Simulation summary

Crystal	Symmetry	Functional	Remark	Enthalpy of formation [eV atom⁻¹]
Ga4B3As7	R3	HSE06	-	-0.2
tetragonal Sc5RuAu4	P4/mmm, #123	AM05	doubtful: it includes the strain energy of another functional's geometry	-0.8
CsTiS2	R3m	HSE06	-	-1.5
triclinic Zn5HgSe6	P1, #1	r²SCAN	-	-0.6
rhombohedral MoAlO2	R-3m, #166	HSE06	doubtful: it includes the strain energy of another functional's geometry	-1.5
orthorhombic Hg6SSe2Te3	Pmm2, #25	PET-OMAD-S (machine-learned potential)	-	-0.2
monoclinic Sc5Ni	C2/m, #12	PBEsol	-	-0.1
trigonal WTi2Se6	P-31m, #162	r²SCAN	-	-0.8
cubic NaGdRuH6	F-43m, #216	r²SCAN	-	-0.6
rhombohedral B4N2PSb	R3m, #160	r2SCAN+rVV10	-	0.1
rhombohedral In7NP3As3	R3m, #160	r²SCAN	-	-0.2
tetragonal TaPd	P4/mmm, #123	SevenNet-l3i5 (machine-learned potential)	-	-0.3